Calculated properties

[PBE0-D3(BJ)//ωB97X-D3(BJ)] gaseous Ir(C5Me5)(CO)2, name: dicarbonyl(pentamethylcyclopentadienyl)iridium (remark: not checked against measurements; the ion is at best metastable): vertical photodetachment energy of the anion = 0.99 eV
[optB88-vdW//rev-vdW-DF2] reaction Ta(N(CH3)2)2N* → Ta(N(CH3)2)N* + N(CH3)2* on N-terminated ε-TaN(10-11) (remark: the same calculation in rev-vdW-DF2 missed its lab check): activation energy (Ea) relative to the adsorbed reactant state = 0.99 eV
[ωB97X-D3(BJ)] gaseous Zr(OtBu)4⁺, doublet, cation of: tetrakis(tert-butoxo)zirconium: zero-point vibrational energy = 13.715 eV
[r2SCAN+rVV10] H-Ge(100) surface (2×1, 1 H on each dimer atom), etch step (*Ge)2GeF2 + H2O(g) → (*Ge)GeF2(OH) + *GeH (H2O breaking the Ge-Ge back bond; once the site has reacted with 1 HF), A_cell = 1.28 nm² (remark: its k-points omit Γ, so the gap may be too wide): position of the slab's highest filled level prior to reaction, with the vacuum level set to zero = -5.26 eV, pre-reaction lowest unoccupied energy level of the slab with respect to vacuum = -3.79 eV
[LAK ΔSCF on r2SCAN geometries] amorphous In-Ga-Zn-O (In:Ga:Zn = 5:1:3), O atom (of a hydroxyl; neighbours In at 2.09 Å (which has 6 O), In at 2.15 Å (6 O); H at 1.002 Å; 1.0 Å from the defect) at interstitial H (charge +1; as a hydroxyl; nearest metals In at 2.5 Å, In at 2.5 Å, In at 3.0 Å, In at 3.0 Å and In at 3.0 Å) (remark: a learned potential made the glass; without the cell's charged background, about 0.2 eV higher per unit of positive charge): O 1s core-level shift (CLS) from the mean O binding energy in the pristine film = 0.90 eV
[LAK on r2SCAN geometries] amorphous oxide of In and Ga in the atomic ratio 3:1, In atom (bonded to 5 O and 1 H; to 6 O without the defect; 2.01 Å from the defect) at an O vacancy holding one H (charge +1; as H on metal; the missing O was bonded to 1 In and 2 Ga; nearest metals Ga at 1.7 Å, In at 2.2 Å, Ga at 2.4 Å, Ga at 2.7 Å and Ga at 3.5 Å) (remark: such values missed their lab check, which had only other elements; a learned potential made the glass): ¹¹⁵In quadrupolar coupling constant C_Q = 134 MHz
[PBE0-D3(BJ) on r2SCAN+rVV10 geometries] Si₂₇C₁₈O₄₅H₅₄ model of porous organosilicate glass (SiCOH) with two methyls for every three silicon atoms, reaction Si-CH3 + HF → Si-F + CH4 of one molecule with one Si-CH3 bond, at a typical Si–C linkage of 1.83 Å, target Si bonded to 3 O and 1 C, leaving C to 3 H and 1 Si, with Si–C–X angles of 110°, 110° and 112° (remark: the glass is a bond-switching model): computed HOMO–LUMO gap at Γ of the initial molecule-free cell = 7.82 eV, computed Eg (supercell, Γ, pre-reaction complex) = 7.87 eV, computed Γ-point band gap of the cell at the transition state = 7.78 eV, computed Γ-point band gap of the product supercell = 7.87 eV
[r2SCAN+rVV10] amorphous SiO2 with 4.1 Si-CH3 per nm², C atom (in C2H5; bonded to 2 H and C, and to Si of the surface) of reacted AlEt3 (split into C4H10Al (on O) and C2H5 (on Si)), coverage 0.69 per nm² (remark: one small patch, and a learned potential made the glass; other products may be lower): distance from C to its nearest bonded H neighbour = 1.09 Å, length of the longest carbon–hydrogen bond = 1.10 Å, bond distance R(C–C) = 1.53 Å, C–Si bond length to the surface = 1.88 Å, height z (z = 0 at the top heavy atom of the adsorbate-free surface) = -0.3 Å
[DFT-r2SCAN] polar orthorhombic (Pca21) ZrO2 with Lu on 6.25% of the cation sites and Nb on 6.25% of the cation sites, stress-free, one quasi-random Zr28Lu2Nb2O64 cell, uniform polarization reversal through the tetragonal structure (remark: the same calculation in r2SCAN+rVV10 missed its lab check; real films switch at far lower fields): intrinsic Ec from the steepest slope of the path (forward) = 9.1 MV/cm, intrinsic Ec from the steepest slope of the path (backward) = 9.0 MV/cm
[PBE0-D3(BJ)//ωB97X-D3(BJ)] gaseous CoF2Cl⁺, sextet, cation of: chlorodifluorocobalt (remark: the quartet is spin-contaminated, so the true gap may differ much; a ground state's spin is unsure): ΔE_elec (quartet − sextet) = 0.06 eV
[B2GP-PLYP-D3(BJ)//ωB97X-D3(BJ)] the gas-phase dissociative ionization e⁻ + TaHF3 → TaF3 + H⁺ + 2 e⁻ (remark: not checked against measurements): thermodynamic energy threshold E_thr at 0 K = 16.10 eV
[r2SCAN+rVV10] (0001) surface of fluorinated α-Al₂O₃, 15.3 F atoms/nm², reaction Al* + 3 F* + pyridine(g) → Al vacancy + AlF3(py)(g) (py = pyridine) at a top Al atom (originally bonded to 3 O and 3 F), 1.37 nm² slab cell (remark: not checked against measurements): ΔE_overall per atom removed = 2.85 eV
[r2SCAN with HSE06 band edges] zinc-blende boron phosphide, Ga_{B} defect: stable dopant charge state q (the only one) = 0.00 e
[HSE06 on r2SCAN geometries] a-InGaZnO₄ at a low density of 5.24 g/cm³, In atom (neighbours O at 2.11, 2.12, 2.14, 2.19, 2.24 and 2.36 Å; nearest metal Ga at 3.00 Å; 5.23 Å from the defect) at an O vacancy (charge +1; the missing O was bonded to 1 In and 2 Zn; nearest metals Zn at 1.7 Å, In at 2.2 Å, Zn at 2.3 Å, Zn at 3.7 Å and In at 4.0 Å) (remark: a learned potential made the glass; this form is never the stable one in HSE06): atomic s spin population ρs in the PAW sphere = 0.004 electrons, p-orbital spin population in the atom's PAW sphere = 0.003 electrons, d-orbital spin population in the atom's PAW sphere = 0.002 electrons
[r2SCAN+rVV10//rev-vdW-DF2] elementary step Si₂H₆_ads → 2 SiH₃_ads at the Si-terminated tetragonal MoSi₂(112) surface (remark: not checked against measurements): reaction energy for separately adsorbed reactants and products = -1.45 eV
[HSE06 (partly with r2SCAN force constants) + T-matrix and Boltzmann transport] monoclinic gallium(III) oxide, Cl_{O} defect, 3-fold O site (2 Ga_oct neighbors), q = +1, no phonon-carrier scattering, n_def = 1e20 cm⁻³, b < c < a cell setting (remark: the same calculation in r2SCAN missed its lab check on dopants that give free carriers; the defect's scattering is probably a little low): a-axis phonon thermal conductivity at 300 K = 11.4 W/m-K, κph (∥ b, T = 300 K) = 17.5 W/m-K, κ_lat normal to the ab plane at 300 K = 15.2 W/m-K